pyrite-type rhodium diselenide (at the r2SCAN equilibrium geometry) was studied in PBEsol + Boltzmann transport with a constant mean free path (remark: the same calculation in r2SCAN missed its lab check), where its ordinary Hall effect (OHE) coefficient at 295 K (weak field, negative for electrons) equals -2.17 ×10⁻¹⁰ m³/C.
Cu on La's site in hexagonal La2O3 in P-3m1 (in its lowest form at each charge) was studied in HSE (remark: the supercell may bias an open shell's anisotropy; not checked against measurements), where its Fermi level above EV at which the stable charge state changes between 0 and -1, for a hydrostatic volume change of -1.5% equals 1.524 eV, its Fermi level above EV at which the stable charge state changes between 0 and -1, for a hydrostatic volume change of +1.5% equals 1.513 eV, its thermodynamic transition level ε(0/-1) relative to the valence band maximum under +2% biaxial strain in the (001) plane equals 1.444 eV, its thermodynamic transition level (0/-1) relative to the valence band maximum, uniaxial stress along [100] giving -1% strain, energetically preferred orientation equals 1.481 eV and its thermodynamic transition level (0/-1) relative to the valence band maximum, uniaxial stress along [100] giving +1% strain, energetically preferred orientation equals 1.491 eV.
Si2H6* → 2 SiH3* on O-precovered Mo(110) (8.0 O/nm²) (surface cell area 1.12 nm²) was studied in RPBE//rev-vdW-DF2 (remark: the layer rearranges into a higher form than its reference, and a lower one may exist), where its apparent activation energy relative to the gas-phase reactant equals -0.55 eV.
Within transition-state theory on ωB97M-V//r2SCAN+rVV10, the reaction O-H* + Ru(cymene)(chd) → O-Ru(chd)(cymene·H)* (Ru(cymene)(chd) = (1,3-cyclohexadiene)(p-cymene)ruthenium) on amorphous Al2O3 with 7.2 OH per nm² (1.11 nm² cell, gas at 10 Pa) (remark: r2SCAN+rVV10 missed its lab check on sticking probabilities; a lower path may exist; an approximate top, which may be no true saddle; crowded by its periodic images; includes a surface proton's move; one patch of a glass that a learned potential made; the slab has a lower form) is found to have a log10 of the first-order rate constant for reaction of the adsorbed species, in s⁻¹, at 250 °C of -9.8.